{"formula": "ScGa2AlN4", "sg": "Cmmm", "case": "+2% biaxial strain in the (010) plane", "xc": "TPSS", "computed band gap [eV]": 0.44}
{"formula": "cinnabar (HgS)", "sg": "P3221, trigonal", "case": "[0001] axis strained uniaxially by +1.5%", "experiment": "unstrained HgS (P3121): band gap = 2.0 eV (red form)", "xc": "HSE06+D3(BJ)", "computed band gap [eV]": 2.27}